Calculated properties

According to r2SCAN+rVV10, the reaction C4H9S* → C4H9* + S* at a full inhibitor layer of butanethiol (bound by BuSH → C4H9S* + ½ H2; 5.9 per nm²) on Cu (100), bare (A = 1.01 nm² per cell) (remark: this method missed its lab check on layers' densities and losses; the products may lie far above their lowest places) has a ΔE$_{r}$ (products adsorbed on the surface) of 0.30 eV.

According to HSE06-D3(BJ)//r2SCAN+rVV10, the reaction O-H* + Zr(NMe2)4 → O-Zr(NMe2)3* + HNMe2 (Zr(NMe2)4 = tetrakis(dimethylamido)zirconium) at a full inhibitor layer of butanethiol (bound by BuSH + OH* → C4H9S* + H2O; 3.0 per nm²) on hydroxylated m-ZrO$_{2}$(-111) surface (4.5 bridging OH/nm²) (A = 1.33 nm² per cell) (remark: not checked against measurements; an unconfirmed saddle; other bonds change too; the true top may be higher) has an apparent activation energy relative to the separated reactants of -1.13 eV and an E$_{TS}$(inhibited) − E$_{TS}$(uninhibited), each at its best site of 1.67 eV.